Computed values

With RPBE//rev-vdW-DF2, we obtain for the surface reaction CH₂CHCHCH_ads → CHCHCHCH_ads + H_ads on single-crystal Mo(110) (remark: not checked against measurements) a reaction energy (each species adsorbed separately) of -0.58 eV.